Simulation summary

We ran r2SCAN+U on potassium titanium oxide (K2Ti2O5) (C2/c, no. 15) and found that its theoretical bandgap energy is 3.76 eV.
We ran diffusion Monte Carlo on cohesion (with LDA's fixed nodes) on Y2SeS2 (Fddd) and found that its diffusion Monte Carlo cohesive energy is 5.74 eV per atom.